First-principles data

Calculations on a neutral native hafnium interstitial in orthorhombic Hf3GaC (space group Cmcm) (30-atom cell, from the pure elements) with r2SCAN+D3(BJ)-ATM yield a formation energy of 5.84 eV.
With HSE06, we obtain for a neutral vacancy on the phosphorus sublattice (next to 1 Au, 1 P and 2 Pd) in rhombohedral Pd3AuP8 (space group R-3) (24-atom cell) a density of states within about 0.4 eV of the Fermi level of 0.239 states/eV per atom.
With r2SCAN, we obtain for NbMo3W2CN5 (space group Pm) a density of states within about 0.4 eV of the Fermi level of 0.413 states/eV per atom and an energy of mixing from NbW5CN5 and NbMo5CN5 in the Pm structure of -13.61 meV/atom.
With r2SCAN, we obtain for a neutral tellurium antisite on the bismuth site in a sheet of BiSbTe3 (20-atom cell, from the pure elements) a formation energy of 1.33 eV.
With PBEsol, we obtain for the (101) tetragonal TiNi2Si3 surface (space group I4/mmm) (3.7 Å film) a work function of 4.58 eV.
Calculations on the (100) tetragonal ZrIn2Al surface (space group I4/mmm) (6.2 Å film) with r2SCAN+D3(BJ) yield a work function of 4.28 eV.
Calculations on a neutral W vacancy (next to 6 Se) in W3Se2Te4 (space group P-6m2) (36-atom cell) with r2SCAN+rVV10 yield a mean outward shift of the defect site's first shell of neighbours of 0.053 Å and a largest shift of a host atom of 0.101 Å.
With vdW-DF2, we obtain for the (11-20) hexagonal Co3PdNi2 surface (space group P-6m2) (3.8 Å film) a work function of 5.02 eV.